Crystal, Case, Functional, Remark, Total electron-impact ionization cross section at 10 eV [Å²], Total electron-impact ionization cross section at 12 eV [Å²], Total electron-impact ionization cross section at 15 eV [Å²], Total electron-impact ionization cross section at 20 eV [Å²], Total electron-impact ionization cross section at 30 eV [Å²], Total electron-impact ionization cross section at 50 eV [Å²]
gaseous Ru(C4H6)(CO)3, name: (butadiene)tricarbonylruthenium, binary-encounter-Bethe (BEB) theory on G0W0 levels//ωB97X-D3(BJ), not checked against measurements, 0.513, 1.73, 3.87, 8.87, 16.8, 23.5